{"compound": "intermetallic LuZn₂", "space_group": "No. 74", "system": "r²SCAN geometry, a < b < c setting", "method": "PBEsol + Boltzmann transport with a constant mean free path", "remark": "the same calculation in r2SCAN missed its lab check", "Hall carrier density at 295 K from the absolute value of the average Hall coefficient [×10²² cm⁻³]": 9.70, "Hall-effect mobility at 295 K per nm of carrier mean free path [cm²/Vs]": 0.499}
{"compound": "bare Ru(0001)", "system": "ordered monolayer of the carboxylic acid C13H26O2 (R-COOH → RCOO* + ½ H2, R = dodecyl), 4.54 molecules per nm², 2 per cell", "method": "BEEF-vdW on rev-vdW-DF2 geometries", "remark": "this kind of calculation missed its lab check; such changes were mostly too negative", "overlayer-induced change in work function ΔW [eV]": -1.32}